DFT results

| formula | case | theory | B-H distance in the transition state (breaking bond) [Å] | magnitude of the transition state's imaginary frequency (rigid slab) [cm-1] | net Bader charge on the adsorbate in the transition state [e] | zero-point correction to the forward barrier [eV] |
|---|---|---|---|---|---|---|
| BH3* → BH2* + H* on Rh(111) precovered with 11.9 F/nm² | supercell area of 1.01 nm² | rev-vdW-DF2 | 2.15 | 367 | 0.37 | -0.08 |